First-principles data

TiAl on GaAs(001) by r²SCAN with HSE06 band edges (remark: this method failed a lab check: a barrier's change between two contacts on one III–V crystal; this method failed a lab check: a barrier's change between two nitrides or other such compounds on Si or Ge) => n-SBH 0.30 eV, p-SBH 0.93 eV
amorphous SiO2/largely crystalline HfO2 with a layer of In-Nb oxide containing 50% In and 50% Nb at a coverage of 10.9×10¹⁴ cations/cm² by r²SCAN (remark: a learned potential made the glass; this method failed its lab check) => Vt shift -0.185 V, additional thickness 4.273 angstrom, E_form per cation w.r.t. crystalline oxide 0.191 eV
cubic BaSnO3 (110) grown on cubic BP (110) by r²SCAN+rVV10 => separation work 2.32 J m⁻², minimum interfacial distance 1.44 angstrom, interfacial dipole energy -1.46 eV
Be4B/SiGe (110) metal-semiconductor junction by r²SCAN => specific interface energy γi 1.29 J m⁻²
P42/mnm MgF2(101) on P-3m1 CaMg2Sb2(0001) by r²SCAN+rVV10 => separation work 0.59 J m⁻², minimum interfacial distance 2.03 angstrom, interfacial dipole energy -0.45 eV
hexagonal NbN (10-11) grown on TiO2 (101) (I4_1/amd) by r²SCAN+rVV10 => minimum interfacial distance 1.94 angstrom, interfacial dipole energy -1.36 eV
Cmcm Pd3Te2(010) on Fm-3m TiC(100) by r²SCAN+rVV10 => separation work 1.87 J m⁻², minimum interfacial distance 2.04 angstrom, contact potential difference V_CPD 0.08 eV
a-Ti2Y2O7 deposited on Ge by r²SCAN with hybrid band edges (remark: a learned potential made the glass; this method failed its lab check) => conduction band offset (barrier for electrons) 1.847 eV, valence band offset (barrier for holes) 2.757 eV